Calculated properties

C8 Ta4 Y4 Zr3 [C2/m] by r²SCAN → D_calc 7.88 g cm⁻³, formation energy ΔEcp relative to the most competing phases 67 meV atom⁻¹, cohesive energy per atom 7.31 eV atom⁻¹, density of states at the Fermi energy 0.52 per eV per atom
Sn1 Te4 [I41/a] by r2SCAN+rVV10 → D_calc 6.02 g cm⁻³, formation energy ΔEcp relative to the most competing phases 92 meV atom⁻¹, cohesive energy per atom 2.72 eV atom⁻¹, density of states at the Fermi energy 0.17 per eV per atom
B1 Cu1 S2 [I-42d] by r²SCAN → D_calc 4.09 g cm⁻³, formation energy ΔEcp relative to the most competing phases -15 meV atom⁻¹, cohesive energy per atom 4.43 eV atom⁻¹
Ca1 Hf1 O4 Rb2 [P2/c] by r2SCAN+rVV10 → D_calc 5.95 g cm⁻³, formation energy ΔEcp relative to the most competing phases 2 meV atom⁻¹, cohesive energy per atom 5.62 eV atom⁻¹
Al4 La1 [I4/mmm] by r²SCAN → D_calc 3.86 g cm⁻³, formation energy ΔEcp relative to the most competing phases 5 meV atom⁻¹, cohesive energy per atom 4.04 eV atom⁻¹, density of states at the Fermi energy 0.50 per eV per atom [experimental value: density = 4.08 g/cm³ (tetragonal, X-ray density)]
ordered CdSe0.25S0.75 [I-42m] by r²SCAN → D_calc 4.95 g cm⁻³, formation energy ΔEcp relative to the most competing phases 5 meV atom⁻¹, cohesive energy per atom 2.75 eV atom⁻¹
Al1 Cu1 F6 [C2/m] by r2SCAN+rVV10 → D_calc 3.90 g cm⁻³, formation energy ΔEcp relative to the most competing phases 141 meV atom⁻¹, cohesive energy per atom 4.31 eV atom⁻¹
In9 O1 Sn7 Te15 [R3m] by r2SCAN+rVV10 → D_calc 6.54 g cm⁻³, formation energy ΔEcp relative to the most competing phases 97 meV atom⁻¹, cohesive energy per atom 3.11 eV atom⁻¹, density of states at the Fermi energy 0.41 per eV per atom